Computed values

## low quartz (silica), Ge–Ge complex (Ge(Si)–Ge(Si)), charge -1, spin 1/2, about C1 symmetry, nucleus: O with 1 Si at 1.59 Å and 1 Ge at 1.85 Å, 1.85 Å from the atom with the most spin
DFT-HSE06 results
remark: this charge is never the stable one
site-projected net spin of p character (PAW sphere): 0.120 electrons

## α-alumina, F–vacancy complex (F(O)–V(Al)), charge 0, spin 1, about C1 symmetry, nucleus: O with 3 Al at 1.87 to 1.94 Å, with the most spin, mean of 2 alike
DFT-HSE06 results
site-projected net spin of p character (PAW sphere): 0.644 electrons